DFT results

Crystal & Symmetry & Theory & Incompressibility [GPa] \\
\hline
SnCdNa2Br6 & No. 146 & DFT-r2SCAN & 24 \\